First-principles data

According to r²SCAN+rVV10//rev-vdW-DF2, an adlayer of Cp on Mo(111) (1.55 nm² cell) (remark: not checked against measurements) has an average formation energy per adsorbate with respect to CH₄ and H₂ gases, 5.2 adsorbates/nm² of 5.46 eV.
At the RPBE//rev-vdW-DF2 level, an adlayer of CH on Si-terminated NbSi2(10-12) (1.53 nm² cell) (remark: not checked against measurements; the surface itself rearranges; at best metastable in rev-vdW-DF2; a forced packing, past saturation) shows an average formation energy per adsorbate with respect to CH₄ and H₂ gases, 11.7 adsorbates/nm² of 2.13 eV.
According to r²SCAN+rVV10//rev-vdW-DF2, the tungsten (110) surface with adsorbed SiCl (1.14 nm² cell) (remark: a forced packing, past saturation) has a coverage-dependent average formation energy per adsorbate, θ = 12.3 nm⁻², relative to SiH₄, HCl and H₂ in the gas phase of -1.68 eV and a coverage-dependent average formation energy per adsorbate, θ = 14.1 nm⁻², relative to SiH₄, HCl and H₂ in the gas phase of -0.90 eV.
According to RPBE//rev-vdW-DF2, OH adlayer on the Co/Si-terminated CoSi₂(110) surface (1.21 nm² cell) (remark: not checked against measurements; lies above a mixture of thinner and denser layers in rev-vdW-DF2) has an average formation energy per adsorbate with respect to H₂O and H₂ gases, 4.9 adsorbates/nm² of -0.47 eV and an average formation energy per adsorbate with respect to H₂O and H₂ gases, 6.6 adsorbates/nm² of -0.43 eV.